HSE06 hybrid DFT gives Ba2GaHg3Sr2 (space group Pmm2) (1 + 1 superlattice) a cell volume per atom of 36 A^3/atom.

r2SCAN meta-GGA gives PdPtZr6 (space group Pm-3) a cell volume per atom of 20 A^3/atom.

PET-OMat-S (machine-learned potential) gives Al2PtRh2Ti2 (space group P21/m) (2 + 2 superlattice) a cell volume per atom of 16 A^3/atom.

DFT (PBEsol) gives Ba2FeO6Ru (space group Fm-3m) a cell volume per atom of 13 A^3/atom.

DFT (PBEsol) predicts that IrMnPt2 (space group P4/mmm) (remark: not the ground state) has a cell volume per atom of 14 A^3/atom.

DFT (PBEsol) predicts that AuCuMg4Sr2 (space group C2/m) (2 + 2 superlattice) has a cell volume per atom of 25 A^3/atom.

MACE-MPA-0 (machine-learned potential) predicts that Ag2AuPt (space group R-3m) (1 + 1 superlattice) has a cell volume per atom of 17 A^3/atom.

HSE06+D3 predicts that GeSSe (space group Pc) (1 + 1 superlattice) has a cell volume per atom of 28 A^3/atom.